Simulation summary

Within PET-OMat-S (machine-learned potential), TaMo5Pt2 (P-4m2) is found to have a volume of 16.0 Å³ per atom.
Within LDA, ScInN2 (R3m) (remark: doubtful: it includes the strain energy of another functional's geometry) is found to have a formation energy of -1.10 eV per atom.
Within PBEsol, thallium tantalum selenide (I-43m) is found to have a lowest optical phonon at the zone centre (negative if imaginary) of 27.11 cm⁻¹.
chalcopyrite NaPN2 (I-42d) was studied in PBEsol, where its formation energy equals -0.77 eV per atom.